First-principles data

[HSE06] SrMnO2 (Pna2_1, No. 33): calculated E_gap = 2.38 eV
[r2SCAN+rVV10] Sn2Nb2O5 (Immm, No. 71): calculated E_gap = 0.00 eV
[r2SCAN] PdAu (I4_1/amd, No. 141): calculated E_gap = 0.00 eV
[HSE06] Rb7TlGe7SiTe12 (P1, No. 1): calculated E_gap = 1.72 eV
[r2SCAN+rVV10] HfInBiSe (P3m1, No. 156): calculated E_gap = 0.00 eV
[r2SCAN] AgPb2O4 (R-3m, No. 166): calculated E_gap = 0.60 eV
[r2SCAN+rVV10] Ni2·H2O (Pc, No. 7): calculated E_gap = 0.00 eV
[r2SCAN] AgNOF4 (P2_1/m, No. 11): calculated E_gap = 1.13 eV